First-principles data

GFN1-xTB (tight binding) predicts that InAlGaP2As [Cm] has a volume of 23.2 Å3/atom. GGA-PBEsol gives Hf2ZrW3N6 [P3] a volume of 11.3 Å3/atom.